Formula  Symmetry  Case  Theory  Remark  Result  observed
LiTiRhSn  F-43m  -  r2SCAN  -  Voigt-Reuss-Hill Poisson ratio ν_VRH 0.297; polycrystalline P-wave velocity 5.507 km/s; polycrystalline shear wave velocity 2.959 km/s; θ_D from elastic constants 395.2 K  -
Sr3MnN3  P63/m  -0.5% biaxial strain in the (0001) plane  r2SCAN  -  density of states within about 0.4 eV of the Fermi energy 0.409 states/eV per atom; largest atomic spin magnetic moment 1.411 μ_B; energy relative to the unstrained structure 0.423 meV/atom; direction-averaged in-plane stress σ_ip (positive for tension) -0.378 GPa  -
ZrTaI6  P-31m  -  r²SCAN+D3(BJ)  doubtful: the cells may be in different spin or electronic states, so their differences needn't come from the stated change  mass per unit volume 5.931 g/cc; nearest-neighbor distance averaged over all atoms 2.845 Å; a 7.289 Å; cell length c 6.290 Å; mean distance between the tantalum site and the 6 closest atoms 2.838 Å  -
Mo2AsN  Pmm2  -  OFR2  -  density of states within about 0.4 eV of the Fermi energy 0.615 states/eV per atom  -
Ni6AgAu  P4/mmm  ferromagnetic order  HSE06  doubtful: the cell isn't fully relaxed  density of states within about 0.2 eV of the Fermi energy 0.359 states/eV per atom; spin polarization near the Fermi level -45.40 %; largest atomic spin magnetic moment 1.242 μ_B  -
MgZn4O5  Immm  -  r2SCAN  -  a 3.016 Å; b-axis length 4.261 Å; cell length c 15.07 Å; mass per unit volume 6.276 g/cc; nearest-neighbor distance averaged over all atoms 2.122 Å  -
Mo2Al3  I4/mmm  under an applied pressure of 6 GPa  TM  -  optical reflectance for 589 nm light 57.35 %; refractive index at 589 nm 3.123; extinction coefficient at 589 nm 3.505; refractive index at 193 nm 2.013; extinction coefficient at 193 nm 2.891  -
tetragonal SrRuO3  I4/mcm  under an applied pressure of 3 GPa  r²SCAN+rVV10  -  density of states within about 0.2 eV of the Fermi energy 0.239 states/eV per atom; spin polarization near the Fermi level -89.16 %; largest atomic spin magnetic moment 1.423 μ_B  SrRuO3 (perovskite, Pnma) at ambient pressure: ordered moment 1.4 μB (for Ru, neutron diffraction)
CuCoSnSe4  Imma  -  PET-OMat-S (machine-learned potential)  -  lowest optical-branch frequency at the BZ center (negative for an imaginary mode) 55.20 cm^-1  -
Ca4Ga6O12S  I-43m  -  HSE06  -  calculated lowest direct band-gap energy E_dir 4.215 eV; median optical transition energy E_med 10.25 eV  -
Cd2SnGeAs2Sb2  P1  on the lattice of Cd2SnPbAs2Sb2  r2SCAN  -  nearest-neighbor distance averaged over all atoms 2.652 Å; mean distance between the germanium site and the 4 closest atoms 2.626 Å  -
Ba4Zn2PNAs2  Pm  -  evGW0@PBEsol  -  calculated lowest direct band-gap energy E_dir 1.131 eV  -
TiZrCN  R3m  -  PBEsol+DMFT  -  highest long-lived on-site d-electron moment in the paramagnetic (PM) phase 0.039 μ_B; max. d-shell μ_inst 1.471 μ_B; quasiparticle mass renormalisation 1.079  -
TiCoCu  P4/nmm  -  MACE-MPA-0 (machine-learned potential)  -  formation energy from the elements -0.22 eV atom⁻¹  -
Pb2HgSeTe2  Imm2  -  HSE06  -  atomic volume 30.7 Å3/atom  -
GeSe  F-43m  under an applied pressure of 2 GPa  LDA  -  density of states within about 0.2 eV of the Fermi energy 0.314 states/eV per atom; average v_F 5.217 10⁵ m/s; ΔH relative to the NaCl-type structure 463.2 meV/atom  -